According to r²SCAN, HfZr₂Ni₉ (P4/mmm, #123) has an average interband ε₂ between 800 and 2500 nm of 20.
At the r²SCAN level, Y3Zn2Al4 (C2/m) shows an average interband ε₂ between 800 and 2500 nm of 25.
At the r²SCAN level, MoNi₅Cu₂ (I4/mmm, #139) shows an average interband ε₂ between 800 and 2500 nm of 62.
According to r²SCAN, Au₁₂Zn₃In (P4/mmm, #123) has an average interband ε₂ between 800 and 2500 nm of 18.